Computed values

ordered Cs0.5Rb0.5NaS (P4mm), neutral Na vacancy, 48-atom simulation cell by N12 (remark: doubtful: the moment doesn't fit the electron count, so bands are partly filled on this k-mesh) => total magnetization of the cell 0.502 Bohr magnetons, maximum atom-resolved spin moment 0.055 Bohr magnetons
SrCuO2 (Cmcm), Mo substituting for Cu, 1 in 8 by BLYP (remark: doubtful) => total magnetization of the cell 0.003 Bohr magnetons
Y6NiI10 (P-1), Te substituting for I (site 2 of 5), 5% Te by r2SCAN meta-GGA => total magnetization of the cell 1 Bohr magnetons, maximum atom-resolved spin moment 0.070 Bohr magnetons
Sn2Mn3S2 (R-3m), neutral S vacancy, 28-atom simulation cell by TM => total magnetization of the cell 20 Bohr magnetons, maximum atom-resolved spin moment 1.847 Bohr magnetons
ScSr2O3Cl (P4/nmm), neutral Cu in an interstitial position, 28-atom simulation cell by r2SCAN meta-GGA => total magnetization of the cell 0.999 Bohr magnetons, maximum atom-resolved spin moment 0.267 Bohr magnetons
AuRbI4O12 (C2), neutral Au-on-I antisite (site 1 of 2), 36-atom simulation cell by DFT (PBEsol) => total magnetization of the cell 2 Bohr magnetons, maximum atom-resolved spin moment 0.659 Bohr magnetons
GaFeRbF6 (P312), neutral O in an interstitial position, 27-atom simulation cell by r2SCAN meta-GGA => total magnetization of the cell 14 Bohr magnetons, maximum atom-resolved spin moment 3.910 Bohr magnetons
spinel Ga2ZnO4 (Fd-3m), Au on the Ga site, x_Au = 12.5% by rSCAN => total magnetization of the cell 2 Bohr magnetons, maximum atom-resolved spin moment 0.887 Bohr magnetons
chalcopyrite AlAgS2, Sn on the Ag site, on 1 of 8 sublattice sites by BEEF-vdW (remark: doubtful) => total magnetization of the cell 0.334 Bohr magnetons, maximum atom-resolved spin moment 0.094 Bohr magnetons
Cd2ZnSeTe2 (P3m1), Br substituting for Se (next to 3 Cd and 1 Zn), 1 in 6 by DFT (PBEsol) (remark: doubtful) => total magnetization of the cell 0.264 Bohr magnetons, maximum atom-resolved spin moment 0.016 Bohr magnetons
RbVOBr4 (C2), neutral Br interstitial, 28-atom cell by r2SCAN+D3(BJ) => total magnetization of the cell 1 Bohr magnetons
CuBC4N4 (P-43m), Ru substituting for Cu, 1 in 4 by DFT (PBEsol) => total magnetization of the cell 3 Bohr magnetons, maximum atom-resolved spin moment 1.542 Bohr magnetons
rhombohedral NbKO3, Y on the Nb site, on 1 of 7 sublattice sites by r2SCAN meta-GGA => total magnetization of the cell 2 Bohr magnetons, maximum atom-resolved spin moment 0.223 Bohr magnetons
MnMgRb2F6 (Fm-3m), neutral F vacancy, 40-atom simulation cell by r2SCAN meta-GGA => total magnetization of the cell 19 Bohr magnetons, maximum atom-resolved spin moment 4.441 Bohr magnetons
InScRb2Br6 (R-3), neutral Rb vacancy, 30-atom simulation cell by DFT (PBEsol) => total magnetization of the cell 1 Bohr magnetons, maximum atom-resolved spin moment 0.298 Bohr magnetons
LiRb2AsO4 (P21), Ba on the Rb site (7-fold site), on 1 of 8 sublattice sites by r2SCAN meta-GGA => total magnetization of the cell 1 Bohr magnetons, maximum atom-resolved spin moment 0.247 Bohr magnetons
ordered Y3Sc0.5Ga0.5N4 (R-3m), neutral Y vacancy (site 2 of 3), 48-atom simulation cell by vdW-DF2 (remark: doubtful: the moment doesn't fit the electron count, so bands are partly filled on this k-mesh) => total magnetization of the cell 2.253 Bohr magnetons, maximum atom-resolved spin moment 0.301 Bohr magnetons
Cs8SeCl5Br2 (C2/m), small pair separation by r2SCAN meta-GGA => total magnetization of the cell 2 Bohr magnetons, maximum atom-resolved spin moment 0.884 Bohr magnetons, pair interaction energy (negative = attractive) -0.042 eV
zinc-blende AlAs (F-43m), neutral As vacancy, 54-atom cell by PBEsol+D3 (remark: doubtful: the moment doesn't fit the electron count, so bands are partly filled on this k-mesh) => total magnetization of the cell 0.750 Bohr magnetons, maximum atom-resolved spin moment 0.120 Bohr magnetons
GaLaOS2 (Pbcm), P on the O site, on 1 of 8 sublattice sites by r2SCAN meta-GGA => total magnetization of the cell 1 Bohr magnetons, maximum atom-resolved spin moment 0.328 Bohr magnetons
BaCaMnTe3 (Cmcm), As substituting for Te (6-fold site), 1 in 18 by WC (remark: not the ground state) => total magnetization of the cell 29 Bohr magnetons, maximum atom-resolved spin moment 4.313 Bohr magnetons
beta-cristobalite SiO2 (I-42d), Br on the O site, on 1 of 16 sublattice sites by WC => total magnetization of the cell 1 Bohr magnetons, maximum atom-resolved spin moment 0.311 Bohr magnetons
ZnBe2BaB2O6F2 (P-3), N on the O site, x_N = 5.56% by N12 => total magnetization of the cell 1 Bohr magnetons, maximum atom-resolved spin moment 0.597 Bohr magnetons
CdFr2Se2 (Ibam), neutral H in an interstitial position, 30-atom simulation cell by v2-sregTM => total magnetization of the cell 1 Bohr magnetons
chalcopyrite AlAgSe2, Pd on the Ag site, on 1 of 10 sublattice sites by r2SCAN meta-GGA => total magnetization of the cell 1 Bohr magnetons, maximum atom-resolved spin moment 0.574 Bohr magnetons
WCa2SrN4 (Pmn21), K on the Sr site, on 1 of 4 sublattice sites by DFT-LDA => total magnetization of the cell 0.954 Bohr magnetons, maximum atom-resolved spin moment 0.093 Bohr magnetons
zinc-blende InSb (F-43m), Ta on the In site, on 1 of 16 sublattice sites by r2SCAN+D3(BJ) => total magnetization of the cell 2 Bohr magnetons, maximum atom-resolved spin moment 1.214 Bohr magnetons
Al4InBAs6 (P3m1), Sn on the As site (site 4 of 6), on 1 of 24 sublattice sites by DFT-LDA (remark: doubtful: the moment doesn't fit the electron count, so bands are partly filled on this k-mesh) => total magnetization of the cell 0.779 Bohr magnetons, maximum atom-resolved spin moment 0.167 Bohr magnetons
Zr2FePtSb2 (I-42d), neutral Fe interstitial, 24-atom cell by SCAN => total magnetization of the cell 2 Bohr magnetons, maximum atom-resolved spin moment 1.965 Bohr magnetons
AlTlCu2Se4 (I-42m), Mn on the Cu site, on 1 of 8 sublattice sites by DFT (PBEsol) (remark: doubtful: the moment doesn't fit the electron count, so bands are partly filled on this k-mesh) => total magnetization of the cell 4.52 Bohr magnetons, maximum atom-resolved spin moment 4.068 Bohr magnetons
CsKSeF6 (P312), neutral Se interstitial, 27-atom cell by PBEsol+SOC (remark: doubtful: the moment doesn't fit the electron count, so bands are partly filled on this k-mesh) => total magnetization of the cell 1.839 Bohr magnetons, maximum atom-resolved spin moment 0.969 Bohr magnetons, largest orbital moment magnitude on any atom 0.042 Bohr magnetons
Zn2CdSe3 (I-4m2), Ag on the Cd site, on 1 of 5 sublattice sites by DFT (PBEsol) (remark: doubtful: the moment doesn't fit the electron count, so bands are partly filled on this k-mesh) => total magnetization of the cell 0.666 Bohr magnetons, maximum atom-resolved spin moment 0.083 Bohr magnetons